Calculated properties

Calculations on Cl substituting for O adjacent to Cl substituting for O in α-Al2O3 (charge 0, atom: Al with 4 O at 1.78 to 1.93 Å and 2 Cl at 2.28 to 2.30 Å, 2.3 Å from the defect) with r2SCAN ΔSCF (remark: such values missed their lab check, which had only other elements) yield an initial-state component of the aluminum 2p XPS chemical shift, referenced to the defect-free host of 0.34 eV.
Calculations on an Al atom (bonded to 3 O at 1.80 to 1.88 Å and 1 C at 1.99 Å; 3.1 Å from the defect's centre; 0.9 Å into the amorphous Al2O3 from the interface at the C face (000-1) of 4H-SiC) at a C dangling bond (backed by three Si) (charge 0; spin moment 1 μB; 1.1 Å into the 4H-SiC from the interface at the C face (000-1) of 4H-SiC) in a stack of Al2O3 on (0001)-oriented SiC (4H polytype) with PBEsol ΔSCF on HSE06 geometries (remark: atoms' shifts narrowly missed their lab check; one small model of the interface; the frozen core made Al's shifts 12% off in test molecules) yield an Al 2p binding-energy shift excluding final-state screening, vs. the same atom with no defect of -0.07 eV and a final-state relaxation contribution to the Al 2p BE shift vs. the same atom with no defect of -0.02 eV.